Simulation summary

YHf2Zr3N6 in #12, (100) surface plane, 13.7-Å-thick slab by hybrid DFT (HSE06) -> work function 2.06 eV
Co2ZnGe in #123, (110) surface plane, 6.0-Å-thick slab by DFT (r2SCAN) -> work function 4.78 eV
BaRh2In in R-3m, (10-10) surface, 5.3 Å film by r2SCAN+SOC -> work function 2.59 eV
Nb8Ni in #139, (100) surface plane, 4.8-Å-thick slab by DFT-PBEsol -> work function 3.86 eV
ScS in #194, (10-10) surface plane, 12.3-Å-thick slab by DFT (LDA) -> work function 3.96 eV
Ni2Au3CuSn6 in #162, (11-20) surface plane, 10.7-Å-thick slab by DFT-PBEsol -> work function 4.40 eV
Cu7GaSi2 in #139, (100) surface plane, 4.0-Å-thick slab by DFT-PBEsol (remark: doubtful) -> work function 4.62 eV
Hf2Sb in I4/mmm, (001) surface, 18.9 Å film by DFT-PBEsol -> work function 4.17 eV
Ti2MoNi in #123, (110) surface plane, 6.6-Å-thick slab by v2-sregTM -> work function 4.46 eV
NbPdTe2 in #14, two-dimensional crystal, 2-layer-thick film by rVV10 -> work function 4.63 eV
Ta2NiAl3 in #194, (10-10) surface plane, 4.4-Å-thick slab by DFT-PBEsol -> work function 4.28 eV
Au2Bi3 in P63/mmc, (0001) surface, 13.3 Å film by DFT (r2SCAN) -> work function 4.21 eV
MgNbRuAl in #216, (110) surface plane, 17.7-Å-thick slab by DFT (r2SCAN) -> work function 4.21 eV
TaNi2P2 in #164, (10-11) surface plane, 13.8-Å-thick slab by DFT-PBEsol -> work function 4.63 eV
Hf2TiN2 in #12, (001) surface plane, 11.3-Å-thick slab by DFT-PBEsol -> work function 3.13 eV
HfNbNiSi2 in #12, (010) surface plane, 3.8-Å-thick slab by r2SCAN+rVV10 -> work function 4.44 eV
Hf3Pd5 in #123, (110) surface plane, 7.2-Å-thick slab by WC -> work function 4.04 eV
SrAu4ZnIn in I-4m2, (100) surface, 10.6 Å film by DFT (r2SCAN) -> work function 4.53 eV
VIr5 in #65, (010) surface plane, 11.4-Å-thick slab by DFT-PBEsol -> work function 5.18 eV
CaLa2Ni4Ga2 in C2/m, (010) surface, 4.1 Å film by hybrid DFT (HSE06) -> work function 2.86 eV
BaCa2Mg2Sn2 in #166, (10-11) surface plane, 13.0-Å-thick slab by mBEEF -> work function 3.59 eV
TaNb2Ge2 in #127, (101) surface plane, 9.4-Å-thick slab by rev-vdW-DF2 -> work function 4.16 eV
PdAu6In2 in C2/m, (010) surface, 4.1 Å film by HSEsol (remark: doubtful: the cells may differ in a second way, such as a distortion that only some of them made, so their differences needn't come from the stated change) -> work function 4.51 eV
Au2Sn in #139, (101) surface plane, 17.0-Å-thick slab by HSEsol -> work function 4.27 eV